Computed values

compound & case & functional & remark & result \\
\hline
amorphous In-Ga-Zn-O (In:Ga:Zn = 3:1:2) & O atom (bonded to 2 In and 1 Ga; 2.89 Å from the defect) at an O vacancy (charge +2; the missing O was bonded to 3 In and 1 Ga; nearest metals Ga at 2.2 Å, In at 2.3 Å, In at 2.4 Å, In at 2.5 Å and Zn at 3.2 Å) & LAK on r2SCAN geometries & such values missed their lab check; a learned potential made the glass & nuclear quadrupole coupling constant C_Q of ¹⁷O 3.52 MHz \\
am-InGaZnO$_{4}$ & O atom (bonded to 2 In and 1 Ga; 3.93 Å from the defect) at an O vacancy (charge +2; the missing O was bonded to 1 Ga and 2 Zn; nearest metals Zn at 1.9 Å, Ga at 2.1 Å, Zn at 2.6 Å, Zn at 2.8 Å and Zn at 3.3 Å) & LAK on r2SCAN geometries & such values missed their lab check; a learned potential made the glass & nuclear quadrupole coupling constant C_Q of ¹⁷O 5.03 MHz \\
amorphous In-Ga-Zn-O (In:Ga:Zn = 2:1:2) & O atom (bonded to 1 In, 1 Ga and 1 Zn at 1.81 to 2.08 Å), sample 2, generated by quenching, no defect introduced & HSE06 on r2SCAN geometries & such values missed their lab check; a learned potential made the glass & nuclear quadrupole coupling constant C_Q of ¹⁷O 4.27 MHz \\
amorphous In-Ga-Zn-O (In:Ga:Zn = 2:1:3) & O atom (bonded to 1 In and 2 Zn; to 1 In and 3 Zn without the defect; 3.33 Å from the defect) at an O vacancy (charge 0; the missing O was bonded to 1 In and 2 Zn; nearest metals In at 1.2 Å, Zn at 2.3 Å, Zn at 2.4 Å, In at 3.0 Å and Zn at 3.1 Å) & LAK on r2SCAN geometries & such values missed their lab check; a learned potential made the glass; includes a lasting rearrangement of the glass & nuclear quadrupole coupling constant C_Q of ¹⁷O 3.33 MHz \\
am-In$_{2}$O$_{3}$ & O atom (bonded to 3 In; 2.57 Å from the defect) at an O vacancy (charge +2; the missing O was bonded to 4 In; nearest metals In at 2.1 Å, In at 2.2 Å, In at 2.3 Å, In at 2.7 Å and In at 3.5 Å) & HSE06 on r2SCAN geometries & such values missed their lab check; a learned potential made the glass; the structure isn't a minimum in HSE06; includes a lasting rearrangement of the glass & nuclear quadrupole coupling constant C_Q of ¹⁷O 6.46 MHz \\
a-In-Zn-O (cation ratio In:Zn = 5:1) & O atom (bonded to 4 In at 2.17 to 2.29 Å), sample 2, generated by quenching, no defect introduced & r²SCAN & such values missed their lab check; a learned potential made the glass & nuclear quadrupole coupling constant C_Q of ¹⁷O 2.71 MHz; EFG asymmetry parameter η 0.30 \\
a-Ga-Zn-O (cation ratio Ga:Zn = 2:1) & O atom (bonded to 2 Ga and 1 Zn; 3.41 Å from the defect) at an O vacancy (charge +2; the missing O was bonded to 3 Ga; nearest metals Ga at 2.2 Å, Ga at 2.2 Å, Ga at 2.8 Å, Ga at 3.3 Å and Zn at 3.4 Å) & HSE06 on r2SCAN geometries & such values missed their lab check; a learned potential made the glass; includes a lasting rearrangement of the glass & nuclear quadrupole coupling constant C_Q of ¹⁷O 6.06 MHz \\
amorphous In-Ga-Zn-O (In:Ga:Zn = 4:2:3) & O atom (bonded to 1 In, 1 Ga and 2 Zn at 1.84 to 2.49 Å), sample 1, generated by quenching, no defect introduced & HSE06 on r2SCAN geometries & such values missed their lab check; a learned potential made the glass; the sign means little, as η is near 1 & nuclear quadrupole coupling constant C_Q of ¹⁷O 2.90 MHz \\